First-principles data

Calculations on RbRe3Cl10 (space group C2/m) with r²SCAN+rVV10 yield an energy above the convex hull of 17 meV/atom, an E$_{coh}$ per atom of 3.84 eV/atom, a ρ of 4.71 g/cc and an energy of formation including the spin-orbit interaction of -1.119 eV/atom. With DFT-r2SCAN, we obtain for Mg4PdPtGe2 (space group P-6m2) a formation enthalpy of -0.52 eV/atom. With DFT-HSE06, we obtain for RhPdAuSn (space group F$\bar{4}$3m, #216) a computed energy gap of 0.00 eV. With DFT-r2SCAN, we obtain for strontium monoxide (SrO) (space group P6$_{3}$/mmc, #194) a mean atoms-in-molecules (AIM) basin volume for Sr of 17.1 Å^3 and a mean atoms-in-molecules (AIM) basin volume for O of 17.1 Å^3. With DFT-r2SCAN, we obtain for Ni$_{7}$Al (space group Fm$\bar{3}$m, #225) an Im ε$_{inter}$ at ħω = 0.5 eV of 113, an Im ε$_{inter}$ at ħω = 0.75 eV of 64, an Im ε$_{inter}$ at ħω = 1 eV of 43, an Im ε$_{inter}$ at ħω = 1.25 eV of 32, an Im ε$_{inter}$ at ħω = 1.5 eV of 24 and an Im ε$_{inter}$ at ħω = 2 eV of 17. Calculations on KNi$_{2}$In$_{9}$ (space group P6/mmm, #191) with DFT-r2SCAN yield an unscreened Drude plasma energy of 3.95 eV, a lowest bare plasma energy over all polarisations of 3.49 eV, a lowest volume plasmon energy E$_{p}$ of 11.56 eV, a −Re(ε)/Im(ε) at a wavelength of 633 nm of 0.53, a solar absorptance α$_{s}$ (opaque) of 32 % and a daylight transmission at 10 nm thickness of 18 %. With r²SCAN+rVV10, we obtain for Cs2HgI2Br2 (space group P21/m) an energy above the convex hull of 0.0 meV/atom, an E$_{coh}$ per atom of 2.50 eV/atom, a ρ of 4.89 g/cc and an energy of formation including the spin-orbit interaction of -1.331 eV/atom. With DFT-HSE06, we obtain for K2TlAsCl6 (space group R3) a computed E$_{g}$ (direct) of 2.86 eV, a computed SOC-corrected band gap of 2.48 eV and a computed minimum direct band gap with spin-orbit coupling of 2.48 eV. With DFT-r2SCAN, we obtain for HfFe4Au (space group F-43m) a net spin moment of 1.53 μ_B/atom. With DFT-r2SCAN, we obtain for PuAuAs2 (space group P4/nmm) a formation enthalpy of -0.74 eV/atom. With DFT-r2SCAN, we obtain for La$_{2}$CoCu$_{3}$ (space group Pmm2, #25) a La 5d electron count per atom (filled states) of 2.4, an occupied La 5d band center relative to the Fermi level of -2.20 eV, a La 4f electron count per atom (filled states) of 0.2, an occupied La 4f band center relative to the Fermi level of -1.79 eV, a Co 3d electron count per atom (filled states) of 7.8 and an occupied Co 3d band center relative to the Fermi level of -1.89 eV. Calculations on Mn2AlC (space group R3m) with DFT-r2SCAN yield a mean atoms-in-molecules (AIM) basin volume for Mn of 11.3 Å^3, a mean atoms-in-molecules (AIM) basin volume for Al of 13.3 Å^3 and a mean atoms-in-molecules (AIM) basin volume for C of 9.1 Å^3. Calculations on K$_{2}$SrBe$_{2}$Cl$_{8}$ (space group R$\bar{3}$m, #166) with DFT-r2SCAN yield an electron effective mass m$_{n}$* (density of states) of 0.55 m_0, an effective DOS N$_{c}$ (T = 300 K) of 1e+19 cm⁻³, a CB1–CB2 separation of 1.05 eV, a valence-band hole effective mass of 4.2 m_0, a m$_{h}$* (DOS) of 6.3 m_0 and an effective valence band density of states (300 K) of 4e+20 cm⁻³. With DFT-r2SCAN, we obtain for BaPt$_{2}$GaGe (space group I4mm, #107) a wavelength of the reflectance dip of 570 nm and a reflectance at the dip of 38 %. Calculations on Sr$_{4}$Ag$_{2}$In (space group R$\bar{3}$m, #166) with DFT-r2SCAN yield a V$_{zz}$ at the Ag nucleus of 0.19 ×10²¹ V/m², an electric field gradient asymmetry η at the silver nucleus of 0.00, a V$_{zz}$ at the In nucleus of 3.30 ×10²¹ V/m², an electric field gradient asymmetry η at the indium nucleus of 0.00, a size of the In NMR quadrupolar coupling C$_{Q}$ of 61.6 MHz and a highest NQR transition frequency for In of 10.3 MHz. With DFT-r2SCAN, we obtain for Sc2RuCu2 (space group I4/mmm) a G-modulus of 59.9 GPa, a Young modulus of 155 GPa, a Poisson ratio of 0.29, a ρ of 6.81 g/cc, a modulus of hydrostatic compression of 125 GPa and a universal elastic anisotropy (A$_{U}$) of 0.03. Calculations on Cu$_{3}$Au$_{4}$Zn$_{2}$ (space group C2/m, #12) with DFT-r2SCAN yield a mean atoms-in-molecules (AIM) basin volume for Cu of 11.6 Å^3, a mean atoms-in-molecules (AIM) basin volume for Au of 18.7 Å^3 and a mean atoms-in-molecules (AIM) basin volume for Zn of 11.2 Å^3. Calculations on ordered Ba$_{0.5}$Sr$_{0.5}$ZnSi (space group P$\bar{3}$m1, #164) with DFT-r2SCAN yield a maximum ρλ over the transport axes of 152 ×10⁻¹⁶ Ω m². With DFT-r2SCAN, we obtain for TbRh4B4 (space group P42/nmc) an unscreened Drude plasma energy of 3.71 eV, a lowest bare plasma energy over all polarisations of 3.07 eV, a −Re(ε)/Im(ε) at a wavelength of 633 nm of 0.01, a solar absorptance α$_{s}$ (opaque) of 43 %, a daylight transmission at 10 nm thickness of 24 % and a mean interband ε″ (800–2500 nm) of 32. Calculations on Sr2MnPt3Sn4 (space group P-4m2) with DFT-r2SCAN yield a net spin moment of 0.38 μ_B/atom. Calculations on YMnInSe$_{3}$ (space group P2$_{1}$/m, #11) with r²SCAN+rVV10 shifted to the HSE06 gap yield a n (λ = 589 nm, E nearly ⊥ ab) of 3.00, a refractive index along the b axis at 589 nm of 3.06 and a n(589 nm) at 5° from the a axis of 3.08. With DFT-r2SCAN, we obtain for calcium magnesium disilicate (CaMgSi$_{2}$O$_{6}$) (space group C2/c, #15) a hydrostatic pressure coefficient of the energy gap of 27.3 meV/GPa, a computed change in band gap per unit volumetric strain of -2.08 eV and a modulus of hydrostatic compression of 76.1 GPa. Experimentally, CaMgSi2O6 (C2/c) has a bulk modulus of 113 GPa (clinopyroxene, 298 K, adiabatic). With DFT-r2SCAN, we obtain for Mg$_{2}$Ag$_{4}$Ga$_{5}$ (space group Immm, #71) a V$_{zz}$ at the Mg nucleus of 1.19 ×10²¹ V/m², an electric field gradient asymmetry η at the magnesium nucleus of 0.09, a size of the Mg NMR quadrupolar coupling C$_{Q}$ of 5.72 MHz, a highest NQR transition frequency for Mg of 1.71 MHz, a V$_{zz}$ at the Ag nucleus of 2.61 ×10²¹ V/m² and an electric field gradient asymmetry η at the silver nucleus of 0.76. With r²SCAN+U+rVV10, we obtain for KBaFe$_{2}$Br$_{8}$ (space group P1, #1) a m$_{h}$* (5° from a) of 15 m_0 and a hole effective mass m$_{h}$* at 5° from the b* axis of 49 m_0.